First-principles data

* monoclinic RbKFeCl$_4$ (P2$_1$, No. 4): r2SCAN+U+rVV10 energy separation to the next valence band of the same spin 0.86 eV
* orthorhombic K$_2$LiTiP$_2$ (Ibam, No. 72): r2SCAN energy separation to the next valence band of the same spin 0.00 eV
* rhombohedral Cs$_4$Ce$_3$YS$_8$ (R$\bar{3}$m, No. 166): r2SCAN+rVV10 energy separation to the next valence band of the same spin 0.00 eV, energy separation between the spin-up and spin-down valence-band maxima 0.03 eV
* rhombohedral Cu$_2$Ti$_3$Nb(PO$_4$)$_6$ (R3, No. 146): r2SCAN+U energy separation to the next valence band of the same spin 0.08 eV, energy separation between the spin-up and spin-down valence-band maxima 0.14 eV
* trigonal Cs$_3$NaOs$_2$O$_8$ (P$\bar{3}$m1, No. 164): r2SCAN energy separation to the next valence band of the same spin 0.00 eV
* trigonal Ba$_3$ZnRu$_2$O$_9$ (P$\bar{3}$m1, No. 164): r2SCAN energy separation to the next valence band of the same spin 0.02 eV
* monoclinic KPd(SO$_4$)$_2$ (C2/m, No. 12): r2SCAN energy separation to the next valence band of the same spin 0.27 eV
* cubic SrFeCmHfO$_6$ (F$\bar{4}$3m, No. 216): r2SCAN+U energy separation to the next valence band of the same spin 0.00 eV
* LiAg2PdBr6 (P1): r2SCAN+rVV10 energy separation to the next valence band of the same spin 0.02 eV
* LiAc4PtO8 (Cmmm): r2SCAN energy separation to the next valence band of the same spin 0.00 eV
* monoclinic TlIn$_2$WF$_8$ (C2/m, No. 12): r2SCAN+U energy separation to the next valence band of the same spin 0.82 eV
* monoclinic ZnCoF$_4$ (C2/c, No. 15): r2SCAN+U energy separation to the next valence band of the same spin 0.00 eV
* tetragonal Cs$_2$RuBr$_2$Cl$_4$ (I4/mmm, No. 139): r2SCAN+rVV10 energy separation to the next valence band of the same spin 0.48 eV
* CuSn(PO4)2 (P21/m): r2SCAN energy separation to the next valence band of the same spin 0.00 eV
* Li4CeY3S8 (R-3m): r2SCAN energy separation to the next valence band of the same spin 1.93 eV, energy separation between the spin-up and spin-down valence-band maxima 1.92 eV
* trigonal PaGeMoO$_6$ (P$\bar{3}$1c, No. 163): r2SCAN+U energy separation to the next valence band of the same spin 0.00 eV